Within DFT-r2SCAN, an extra Na atom in silicon-rich hydrogenated amorphous silicon nitride (SiN:H) with 13% H (charge +1, mean over cells' lowest sites) (remark: this method missed its lab check; the glass is a bond-switching model) is found to have a distance from Na to its nearest atom of 2.22 Å.
an excess Na atom in non-crystalline AlN (charge +1, mean over cells' lowest sites) was studied in DFT-r2SCAN (remark: this method missed its lab check; a learned potential made the glass), where its distance from Na to its nearest atom equals 2.34 Å.
Within DFT-r2SCAN, Na substituting for Ga at a c-type threading screw dislocation (TSD) in GaN [P6$_{3}$mc] (Burgers vector [0001], line along [0001], lowest core structure found, one defect per 10.4 Å of line) is found to have a distance from Na to its nearest atom (in the bulk, charge -2) of 2.2 Å and a Löwdin charge of Na (in the bulk, charge -2) of 0.80 e.
Na interstitial in hydrogenated amorphous silicon carbonitride (a-SiCN:H, 21 at.% H) (charge +1, mean over cells' lowest sites) was studied in DFT-r2SCAN (remark: this method missed its lab check; the glass is a bond-switching model; the guest binds to a flaw of the glass in some cells), where its distance from Na to its nearest atom equals 2.41 Å.
Sodium interstitial at the 90-degree C-core basal-plane Shockley partial in SiC [P6$_{3}$mc] (4H polytype, Burgers vector 1/3⟨1-100⟩, line along ⟨11-20⟩, glide plane (0001), core structure: glide set, with the double-period reconstruction, one defect per 12.3 Å of line) was studied in DFT-r2SCAN, where its distance from Na to its nearest atom (in the bulk, charge +1) equals 2.09 Å and its Löwdin charge of Na (in the bulk, charge +1) equals 0.82 e.